First-principles data

* LuInGa2O6 in #164: SevenNet-l3i5 (machine-learned potential) volume 12.1 Å³ per atom
* SnTiSe4 in #82: MACE-MPA-0 (machine-learned potential) volume 34.0 Å³ per atom
* LaCu2Ge2 in #139: DFT (PBEsol) volume 17.6 Å³ per atom
* ZrTiNbN3 in #44, +0.8% (001) biaxial strain: DFT (PBE) volume 11.0 Å³ per atom
* La2Sc2GeSi in I4mm: DFT (PBEsol) volume 24.6 Å³ per atom
* ordered Cd0.2Hg0.8Te in #119: Stillinger-Weber (force field) volume 33.8 Å³ per atom
* LaLuAl2O6 in #121: PET-OMat-S (machine-learned potential) volume 10.6 Å³ per atom
* Ti2NbCN2 in #44: DFT (PBEsol) volume 9.9 Å³ per atom